Computed values

BaIO6Rb3 [R-3c]; r²SCAN; modulus of rigidity 14 GPa; E 37 GPa
HfZr2C3 [Immm]; r²SCAN; modulus of rigidity 179 GPa; E 429 GPa
Lu3Ni25 [P3m1]; r²SCAN; modulus of rigidity 87 GPa; E 224 GPa
Cd8Hg3MoS12 [P1]; r²SCAN+rVV10; modulus of rigidity 13 GPa; E 37 GPa
AsCaIr [Pnma]; r²SCAN; modulus of rigidity 64 GPa; E 160 GPa
AlMnTi [P4_122]; r²SCAN; modulus of rigidity 87 GPa; E 202 GPa
AuCNb2 [R-3m]; r²SCAN; modulus of rigidity 75 GPa; E 200 GPa
Ca3Se4Sn [Pm-3m]; r²SCAN+rVV10; modulus of rigidity 34 GPa; E 84 GPa
AlCu3Ho3Si2 [P-62m]; r²SCAN; modulus of rigidity 54 GPa; E 136 GPa
B12MgSi2 [C2/m]; r²SCAN; modulus of rigidity 149 GPa; E 347 GPa
Al6BiLiO32V8 [R3]; r²SCAN+rVV10; modulus of rigidity 39 GPa; E 96 GPa
F4SnSr [P4/nmm]; r²SCAN+rVV10; modulus of rigidity 18 GPa; E 46 GPa
Ac2Se2Te [I-42d]; r²SCAN; modulus of rigidity 24 GPa; E 61 GPa
PPtSc [P-62m]; r²SCAN; modulus of rigidity 57 GPa; E 151 GPa
GeHf [Pnma]; r²SCAN; modulus of rigidity 73 GPa; E 185 GPa
Mg27S4Se6Te17 [F-43m]; r²SCAN+rVV10; modulus of rigidity 15 GPa; E 39 GPa
palladium(IV) oxide (PdO2) [Pnnm]; r²SCAN; modulus of rigidity 93 GPa; E 243 GPa
N4Sc4Ti [I4/m]; r²SCAN; modulus of rigidity 124 GPa; E 301 GPa
Mg2Ti2C [P-3m1]; r²SCAN; modulus of rigidity 52 GPa; E 129 GPa
La4Pt2Te8Th [I-4]; r²SCAN+rVV10; modulus of rigidity 27 GPa; E 70 GPa
NaFe7Co16Sn7P [F-43m]; r²SCAN; modulus of rigidity 85 GPa; E 219 GPa
SiTa2Te4 [P-1]; r²SCAN+rVV10; modulus of rigidity 28 GPa; E 70 GPa
Mg2SeTe [P-6m2]; r²SCAN+rVV10; modulus of rigidity 29 GPa; E 74 GPa
thallium cadmium trichloride (TlCdCl3) [Pnma]; r²SCAN+rVV10; modulus of rigidity 12 GPa; E 32 GPa